NaCuMnSe₂ (space group Cm)
functional: PBEsol
net spin moment: 0.00 μB per atom

ScTi₄Mg₅ (space group P4/mmm)
functional: r2SCAN
net spin moment: 0.45 μB per atom

VNbO4 (space group P21/m), +6.75% shear strain between [001] and [100]
functional: AM05
net spin moment: 0.33 μB per atom

Fe₂Mg₂OTe₃ (space group P-4m2), 90° spin-spiral state
functional: HSE06
net spin moment: 0.00 μB per atom

ferberite (FeWO₄), (001) plane strained biaxially by +2.25%
functional: r2SCAN
net spin moment: 0.67 μB per atom

NdScOS₂ (space group P4/nmm)
functional: PBEsol+SOC
net spin moment: 0.55 μB per atom

Cs₂UCl₆ (space group P-3m1)
functional: PBEsol
net spin moment: 0.22 μB per atom

Mn₂Fe₃Tl₄ (space group P-3m1), 12 GPa
functional: r2SCAN
net spin moment: 1.68 μB per atom

CaBi₃Fe₃TiO₁₂ (space group R3)
functional: BEEF-vdW
net spin moment: 0.75 μB per atom

Ni₇Ir (space group P4/mmm)
functional: r2SCAN
net spin moment: 0.72 μB per atom

RuCoCuAl (space group P4mm), +1.5% [001]/[110] shear strain
functional: PBEsol+SOC
net spin moment: 0.39 μB per atom

CuAs₂O₆ (space group P-1), uniaxially strained by -2.4% along [010]
functional: PBEsol+SOC
net spin moment: 0.11 μB per atom

RaMnSeO₆ (space group P312), 6 GPa
functional: HSEsol
net spin moment: 0.33 μB per atom

BaCr₂O₄ (space group Imma)
functional: PBEsol
remark: not the ground state
net spin moment: 0.00 μB per atom

FeCo2PtN (space group P4/mmm), -2% biaxial strain in the (001) plane
functional: r2SCAN-L
net spin moment: 1.22 μB per atom

CrN (space group I4/mmm), (110) plane strained biaxially by +2%
functional: r2SCAN+rVV10
net spin moment: 0.00 μB per atom

LuMn₄Cu₃O₁₂ (space group Im-3)
functional: r2SCAN
net spin moment: 0.80 μB per atom

NiPt2 (space group Cmmm)
functional: r2SCAN
net spin moment: 0.52 μB per atom

CrTiNbN₃ (space group P3m1), (10-10) plane strained biaxially by +2.25%
functional: r2SCAN
net spin moment: 0.42 μB per atom

O (space group P42/mnm), at 1.5 GPa
functional: ωB97X
net spin moment: 1.00 μB per atom

Gd₂Zn₂Cu (space group C2/m)
functional: HSE06
net spin moment: 3.08 μB per atom

VAu₂ (space group Cmcm), ε_biax = +3.6% in the (010) plane, all other strains zero
functional: HSE06
net spin moment: 0.00 μB per atom

TiNbCu4Al2 (space group P4/mmm), +2% biaxial strain in the (001) plane, other dimensions held
functional: r2SCAN
remark: doubtful
net spin moment: 0.17 μB per atom

Y₆IrO₁₂ (space group R-3), uniaxially strained by +4.5% along [0001]
functional: LDA
net spin moment: 0.16 μB per atom